Calculated properties

Calculations on orthorhombic potassium strontium vanadate in Pnma (+3% biaxial strain parallel to (100)) with rSCAN (remark: doubtful) yield a mean electron mass of 5.16 m_e.

With PBEsol, we obtain for LaAl2GaO6 in R3 a mean electron mass of 0.37 m_e.

With PBE+D4, we obtain for orthorhombic Cd1 Se1 Te1 Zn1 in Pmm2 (uniaxial strain ∥ [010]: -2%) a mean electron mass of 0.07 m_e.

Calculations on 14H-SiC in P3m1 (+1.6% biaxial strain in the (0001) plane, other dimensions held) with PBEsol yield a mean electron mass of 0.44 m_e. In the lab, unstrained SiC (α, P63mc) shows an electron mass of 0.62 m_e (weighted average over directions).

With LDA, we obtain for trigonal Mo3 Se3 Te5 W1 in P3m1 a mean electron mass of 0.47 m_e.

Calculations on trigonal C2 Hf1 Si1 in P3m1 with PBE yield a mean electron mass of 0.82 m_e.

With PBE, we obtain for a free-standing 2D crystal of Bi4 Se1 Te5 (uniaxial Δa/a0 = +2%, with a the shortest lattice vector) a mean electron mass of 0.10 m_e.

Calculations on tetragonal S4 Ti1 Zr1 in P4/nbm with GLLB-SC yield a mean electron mass of 0.76 m_e.

With r²SCAN, we obtain for monoclinic O1 Pb6 S5 in C2/m (remark: doubtful) a mean electron mass of 0.16 m_e.

Calculations on monoclinic O6 Si1 Sn1 Zn2 in P2₁/c with r²SCAN yield a mean electron mass of 0.27 m_e.

With r2SCAN+D3(BJ), we obtain for WMo3S8 in Pmm2 (+1.5% biaxial strain in the (010) plane, other dimensions held) a mean electron mass of 0.60 m_e.

With MS2, we obtain for monoclinic Hf1 O8 Si1 Zr2 in C2/m a mean electron mass of 0.72 m_e.

With PW91, we obtain for rhombohedral As2 Ga5 P3 in R3m a mean electron mass of 0.07 m_e.

With PBE, we obtain for Al6P2As3Sb in Cm (-0.8% uniaxial strain along [001]) a mean electron mass of 0.18 m_e.

Calculations on orthorhombic Al2 As3 Ga1 in Imm2 (+1% biaxial strain parallel to (001)) with rev-vdW-DF2 yield a mean electron mass of 0.08 m_e.

Calculations on rhombohedral Cd1 Ge1 O6 Sn1 Zn1 in R3 ([0001], [1-100] shear strain component = +5.4%) with PBE yield a mean electron mass of 0.19 m_e.